Simulation summary

crystal & space group & theory & worst-axis resistivity scaling figure of merit ρ$_{0}$ × λ [×10⁻¹⁶ Ω m²] \\
\hline
Hf$_{6}$PdGa$_{2}$ & P-62m & r2SCAN & 46.0 \\